With WC, we obtain for Ni<sub>7</sub>Li<sub>3</sub>Cu<sub>2</sub> (#25) (remark: doubtful: it includes the strain energy of another functional's geometry) a mixing energy relative to Ni<sub>7</sub>Cu<sub>5</sub> and Ni<sub>7</sub>Li<sub>5</sub> in the Pmm2 structure of -24.16 meV/atom.